DFT results

Calculations on the dissociative (e,2e) reaction of gas-phase IrHF$_2$ leading to neutral IrHF and the F⁺ ion with r²SCAN-D4//ωB97X-D3(BJ) (remark: not checked against measurements; a ground state's spin is unsure) yield a 0 K thermochemical limit for the reaction of 22.58 eV. Calculations on the gas-phase dissociative ionization e⁻ + Hf(NH2)(NMe2) → Hf(NH2) + NMe2⁺ + 2 e⁻ with CCSD(T)//ωB97X-D3(BJ) (remark: not checked against measurements; a ground state's spin is unsure; the ion is taken intact, though it has a lower isomer) yield a 0 K thermochemical limit for the reaction of 12.98 eV. With r²SCAN-D4//ωB97X-D3(BJ), we obtain for the polar dissociation of an isolated IrF$_6$ molecule to IrF$_5$⁺ and F⁻ by electron impact (remark: not checked against measurements) a 0 K thermochemical limit for the reaction of 11.86 eV. Calculations on the gas-phase dissociative ionization e⁻ + AsH2(SMe) → AsH2 + SMe⁺ + 2 e⁻ with B2GP-PLYP-D3(BJ)//ωB97X-D3(BJ) (remark: not checked against measurements) yield a 0 K thermochemical limit for the reaction of 11.54 eV. Calculations on the gas-phase dissociative ionization e⁻ + Si(CF3)Cl2 → Si(CF3)Cl⁺ + Cl + 2 e⁻ with CCSD(T)//ωB97X-D3(BJ) (remark: not checked against measurements) yield a 0 K thermochemical limit for the reaction of 12.78 eV. With ωB97M-V//ωB97X-D3(BJ), we obtain for the gas-phase ion-pair formation e⁻ + AlMe2(SH) → AlMe(SH)⁺ + CH3⁻ + e⁻ (remark: not checked against measurements) a 0 K thermochemical limit for the reaction of 10.11 eV. Calculations on the gas-phase ion-pair formation e⁻ + RuO3F2 → RuO2F2⁺ + O⁻ + e⁻ with ωB97M-V//ωB97X-D3(BJ) (remark: not checked against measurements; spin-contaminated) yield a 0 K thermochemical limit for the reaction of 11.11 eV. Calculations on electron-impact dissociative attachment of TaF$_3$ gas forming TaF$_2$ and F⁻ with CCSD(T)//ωB97X-D3(BJ) (remark: not checked against measurements; a ground state's spin is unsure) yield a 0 K thermochemical limit for the reaction of 3.25 eV. With B2GP-PLYP-D3(BJ)//ωB97X-D3(BJ), we obtain for the gas-phase dissociative ionization e⁻ + ZnBr → Zn⁺ + Br + 2 e⁻ (remark: not checked against measurements) a 0 K thermochemical limit for the reaction of 10.91 eV. Calculations on the gas-phase dissociative electron attachment e⁻ + GaMe2(StBu) → GaMe2 + StBu⁻ with PBE0-D3(BJ)//ωB97X-D3(BJ) (remark: not checked against measurements) yield a 0 K thermochemical limit for the reaction of 1.63 eV. With ωB97M-V//ωB97X-D3(BJ), we obtain for the gas-phase dissociative ionization e⁻ + Ga(EtCp) → Ga + EtCp⁺ + 2 e⁻ (remark: not checked against measurements; a ground state's spin is unsure) a 0 K thermochemical limit for the reaction of 11.44 eV. With B2GP-PLYP-D3(BJ)//ωB97X-D3(BJ), we obtain for the gas-phase ion-pair formation e⁻ + PbF → Pb⁺ + F⁻ + e⁻ (remark: not checked against measurements) a 0 K thermochemical limit for the reaction of 7.70 eV. Calculations on electron-impact dissociative attachment of CoOI$_2$ gas forming CoI$_2$ and O⁻ with B2GP-PLYP-D3(BJ)//ωB97X-D3(BJ) (remark: not checked against measurements; a ground state's spin is unsure) yield a 0 K thermochemical limit for the reaction of 0.76 eV. Calculations on electron-impact dissociative attachment of MoHF$_5$ gas forming MoF$_5$ and H⁻ with ωB97M-V//ωB97X-D3(BJ) (remark: not checked against measurements) yield a 0 K thermochemical limit for the reaction of 0.29 eV. With r²SCAN-D4//ωB97X-D3(BJ), we obtain for the gas-phase dissociative ionization e⁻ + Ga(CH2SiMe3)Cl2 → Ga(CH2SiMe3)Cl + Cl⁺ + 2 e⁻ (remark: not checked against measurements) a 0 K thermochemical limit for the reaction of 17.36 eV. With r²SCAN-D4//ωB97X-D3(BJ), we obtain for the gas-phase ion-pair formation e⁻ + SnOF → SnO⁺ + F⁻ + e⁻ (remark: not checked against measurements) a 0 K thermochemical limit for the reaction of 9.46 eV. Calculations on the gas-phase dissociative ionization e⁻ + HfCl3(OPh) → HfCl2(OPh) + Cl⁺ + 2 e⁻ with PBE0-D3(BJ)//ωB97X-D3(BJ) (remark: not checked against measurements) yield a 0 K thermochemical limit for the reaction of 18.21 eV. With ωB97M-V//ωB97X-D3(BJ), we obtain for the gas-phase dissociative ionization e⁻ + SnCl3(NMe2) → SnCl3⁺ + NMe2 + 2 e⁻ (remark: not checked against measurements) a 0 K thermochemical limit for the reaction of 11.15 eV. Calculations on the gas-phase electron-impact dissociative ionization PtBr$_2$(CO)$_2$ + e⁻ → CO⁺ + PtBr$_2$(CO) + 2e⁻ with r²SCAN-D4//ωB97X-D3(BJ) (remark: not checked against measurements) yield a 0 K thermochemical limit for the reaction of 15.73 eV. Calculations on the gas-phase dissociative electron attachment e⁻ + GaMeBr → GaMe + Br⁻ with ωB97M-V//ωB97X-D3(BJ) (remark: not checked against measurements) yield a 0 K thermochemical limit for the reaction of -0.98 eV. Calculations on H-atom loss on electron ionization of gaseous IrH(PF$_3$)$_2$ (products: Ir(PF$_3$)$_2$⁺ + H + 2 e⁻) with B2GP-PLYP-D3(BJ)//ωB97X-D3(BJ) (remark: not checked against measurements) yield a 0 K thermochemical limit for the reaction of 10.69 eV. With r²SCAN-D4//ωB97X-D3(BJ), we obtain for the gas-phase DEA reaction PtCl(CO)$_2$ + e⁻ → Pt(CO)$_2$⁻ + Cl (remark: not checked against measurements) a 0 K thermochemical limit for the reaction of 1.12 eV. With PBE0-D3(BJ)//ωB97X-D3(BJ), we obtain for the dissociative (e,2e) reaction of gas-phase VO(OH)$_3$ leading to neutral V(OH)$_3$ and the O⁺ ion (remark: not checked against measurements) a 0 K thermochemical limit for the reaction of 19.64 eV. Calculations on the gas-phase dissociative ionization e⁻ + Ni(allyl)2 → Ni(allyl)⁺ + allyl + 2 e⁻ with B2GP-PLYP-D3(BJ)//ωB97X-D3(BJ) (remark: not checked against measurements) yield a 0 K thermochemical limit for the reaction of 10.21 eV.